compound; space group; theory; resultant moment per magnetic site with spin orientations relaxed [μB]
ludwigite-type Cu2FeO2(BO3); -; r²SCAN+U; 0.00
Fe2O3; Ia-3; r²SCAN+U; 0.00